Calculations on Rb2KCrOF5 (Fmm2, no. 42) with r2SCAN+U shifted to the HSE06 gap yield a calculated absorption onset relative to the band gap of 0.15 eV, a threshold energy for direct absorption of 10 per micrometer of 4.92 eV, an α_direct at λ = 589 nm of 0.00 per μm and a limiting efficiency of a 0.5-micrometre-thick solar cell based on the direct absorption spectrum of 2.2 %.
Calculations on Mn4SiO7 (P63, no. 173) with r2SCAN+U shifted to the HSE06 gap yield a calculated absorption onset relative to the band gap of 0.02 eV, a threshold energy for direct absorption of 10 per micrometer of 2.45 eV, an α_direct at λ = 589 nm of 0.00 per μm and a limiting efficiency of a 0.5-micrometre-thick solar cell based on the direct absorption spectrum of 13.4 %.
Calculations on Tl2InTiBr6 (P-1, no. 2) with r2SCAN+U+rVV10 shifted to the HSE06 gap yield a calculated absorption onset relative to the band gap of 0.09 eV, a threshold energy for direct absorption of 10 per micrometer of 3.20 eV, an α_direct at λ = 589 nm of 0.00 per μm and a limiting efficiency of a 0.5-micrometre-thick solar cell based on the direct absorption spectrum of 14.7 %.
With r2SCAN shifted to the HSE06 gap + SOC, we obtain for CsBi2CuS4 (Cmc21, no. 36) a calculated absorption onset relative to the band gap of 0.04 eV, a threshold energy for direct absorption of 10 per micrometer of 1.70 eV, an α_direct at λ = 589 nm of 22 per μm and a limiting efficiency of a 0.5-micrometre-thick solar cell based on the direct absorption spectrum of 25.4 %.
Calculations on AcHgH2F8 (P-1, no. 2) with r2SCAN shifted to the HSE06 gap yield a calculated absorption onset relative to the band gap of 0.12 eV, a threshold energy for direct absorption of 10 per micrometer of 2.18 eV, an α_direct at λ = 589 nm of 0.00 per μm and a limiting efficiency of a 0.5-micrometre-thick solar cell based on the direct absorption spectrum of 16.6 %.
Calculations on Sc3IrO7 (C2221, no. 20) with r2SCAN shifted to the HSE06 gap yield a calculated absorption onset relative to the band gap of 0.11 eV, a threshold energy for direct absorption of 10 per micrometer of 2.02 eV, an α_direct at λ = 589 nm of 15 per μm and a limiting efficiency of a 0.5-micrometre-thick solar cell based on the direct absorption spectrum of 27.7 %.
Calculations on TiSiTe6 (C2/m, no. 12) with r2SCAN+rVV10 shifted to the HSE06 gap yield a calculated absorption onset relative to the band gap of 0.20 eV, a threshold energy for direct absorption of 10 per micrometer of 0.97 eV, an α_direct at λ = 589 nm of 56 per μm and a limiting efficiency of a 0.5-micrometre-thick solar cell based on the direct absorption spectrum of 15.3 %.
Calculations on Sr4P2O (Cmce, no. 64) with r2SCAN+rVV10 shifted to the HSE06 gap yield a calculated absorption onset relative to the band gap of 0.07 eV, a threshold energy for direct absorption of 10 per micrometer of 2.84 eV, an α_direct at λ = 589 nm of 1.5 per μm and a limiting efficiency of a 0.5-micrometre-thick solar cell based on the direct absorption spectrum of 20.2 %.
Calculations on CuCrF6 (R-3, no. 148) with r2SCAN+U shifted to the HSE06 gap yield a calculated absorption onset relative to the band gap of 0.02 eV, a threshold energy for direct absorption of 10 per micrometer of 1.78 eV, an α_direct at λ = 589 nm of 71 per μm and a limiting efficiency of a 0.5-micrometre-thick solar cell based on the direct absorption spectrum of 24.8 %.
With r2SCAN shifted to the HSE06 gap, we obtain for HfZr2Pd4Sb4 (I-42m) a calculated absorption onset relative to the band gap of 0.70 eV, a threshold energy for direct absorption of 10 per micrometer of 1.68 eV, an α_direct at λ = 589 nm of 34 per μm and a limiting efficiency of a 0.5-micrometre-thick solar cell based on the direct absorption spectrum of 13.5 %.
With r2SCAN+rVV10 shifted to the HSE06 gap, we obtain for Rb3Sc3ZrSe8 (R-3m, no. 166) a calculated absorption onset relative to the band gap of 0.21 eV, a threshold energy for direct absorption of 10 per micrometer of 2.75 eV, an α_direct at λ = 589 nm of 1.4 per μm and a limiting efficiency of a 0.5-micrometre-thick solar cell based on the direct absorption spectrum of 18.9 %.
Calculations on UBrClF (R3m, no. 160) with r2SCAN+rVV10 shifted to the HSE06 gap yield a calculated absorption onset relative to the band gap of 0.09 eV, a threshold energy for direct absorption of 10 per micrometer of 3.01 eV, an α_direct at λ = 589 nm of 0.00 per μm and a limiting efficiency of a 0.5-micrometre-thick solar cell based on the direct absorption spectrum of 6.3 %.
With r2SCAN+U+rVV10 shifted to the HSE06 gap, we obtain for CsCo4Cl8 (P3, no. 143) a calculated absorption onset relative to the band gap of 0.00 eV, a threshold energy for direct absorption of 10 per micrometer of 0.73 eV, an α_direct at λ = 589 nm of 0.00 per μm and a limiting efficiency of a 0.5-micrometre-thick solar cell based on the direct absorption spectrum of 11.3 %.
With r2SCAN+rVV10 shifted to the HSE06 gap, we obtain for VTc2O9 (Cmc21) a calculated absorption onset relative to the band gap of 0.00 eV, a threshold energy for direct absorption of 10 per micrometer of 2.20 eV, an α_direct at λ = 589 nm of 0.00 per μm and a limiting efficiency of a 0.5-micrometre-thick solar cell based on the direct absorption spectrum of 18.3 %.
Calculations on CsPaBr4 (C2/m, no. 12) with r2SCAN+rVV10 shifted to the HSE06 gap yield a calculated absorption onset relative to the band gap of 0.88 eV, a threshold energy for direct absorption of 10 per micrometer of 3.41 eV, an α_direct at λ = 589 nm of 1.7 per μm and a limiting efficiency of a 0.5-micrometre-thick solar cell based on the direct absorption spectrum of 5.5 %.
Calculations on Cs2Ag2PdBr6 (C2/m, no. 12) with r2SCAN+rVV10 shifted to the HSE06 gap yield a calculated absorption onset relative to the band gap of 0.32 eV, a threshold energy for direct absorption of 10 per micrometer of 2.93 eV, an α_direct at λ = 589 nm of 0.00 per μm and a limiting efficiency of a 0.5-micrometre-thick solar cell based on the direct absorption spectrum of 7.7 %.
Calculations on BaGa2As2 (P2/m) with r2SCAN+rVV10 shifted to the HSE06 gap yield a calculated absorption onset relative to the band gap of 0.43 eV, a threshold energy for direct absorption of 10 per micrometer of 2.04 eV, an α_direct at λ = 589 nm of 15 per μm and a limiting efficiency of a 0.5-micrometre-thick solar cell based on the direct absorption spectrum of 12.5 %.
With r2SCAN shifted to the HSE06 gap, we obtain for In4P6N12S (Cm, no. 8) a calculated absorption onset relative to the band gap of 0.25 eV, a threshold energy for direct absorption of 10 per micrometer of 3.13 eV, an α_direct at λ = 589 nm of 5.1 per μm and a limiting efficiency of a 0.5-micrometre-thick solar cell based on the direct absorption spectrum of 16.9 %.
Calculations on Sr2MnZrS5 (Cmc21, no. 36) with r2SCAN shifted to the HSE06 gap yield a calculated absorption onset relative to the band gap of 0.34 eV, a threshold energy for direct absorption of 10 per micrometer of 2.83 eV, an α_direct at λ = 589 nm of 1.2 per μm and a limiting efficiency of a 0.5-micrometre-thick solar cell based on the direct absorption spectrum of 17.6 %.
Calculations on K2GeAs2 (Ibam, no. 72) with r2SCAN+rVV10 shifted to the HSE06 gap yield a calculated absorption onset relative to the band gap of 0.31 eV, a threshold energy for direct absorption of 10 per micrometer of 2.38 eV, an α_direct at λ = 589 nm of 3.9 per μm and a limiting efficiency of a 0.5-micrometre-thick solar cell based on the direct absorption spectrum of 22.4 %.
Calculations on Ba3Fe2O5Te (P4/mmm) with r2SCAN shifted to the HSE06 gap yield a calculated absorption onset relative to the band gap of 0.07 eV, a threshold energy for direct absorption of 10 per micrometer of 2.87 eV, an α_direct at λ = 589 nm of 2.4 per μm and a limiting efficiency of a 0.5-micrometre-thick solar cell based on the direct absorption spectrum of 23.1 %.
With r2SCAN+rVV10 shifted to the HSE06 gap, we obtain for K3AcNp2Te6 (C2/m, no. 12) a calculated absorption onset relative to the band gap of 0.54 eV, a threshold energy for direct absorption of 10 per micrometer of 2.42 eV, an α_direct at λ = 589 nm of 0.70 per μm and a limiting efficiency of a 0.5-micrometre-thick solar cell based on the direct absorption spectrum of 14.1 %.
With r2SCAN shifted to the HSE06 gap, we obtain for Rb3K2AtO6 (C2/m, no. 12) a calculated absorption onset relative to the band gap of 0.50 eV, a threshold energy for direct absorption of 10 per micrometer of 3.58 eV, an α_direct at λ = 589 nm of 0.00 per μm and a limiting efficiency of a 0.5-micrometre-thick solar cell based on the direct absorption spectrum of 3.7 %.
Calculations on beta-SnSe (Cmcm) with r2SCAN+rVV10 shifted to the HSE06 gap yield a calculated absorption onset relative to the band gap of 0.30 eV, a threshold energy for direct absorption of 10 per micrometer of 1.44 eV, an α_direct at λ = 589 nm of 59 per μm and a limiting efficiency of a 0.5-micrometre-thick solar cell based on the direct absorption spectrum of 11.2 %.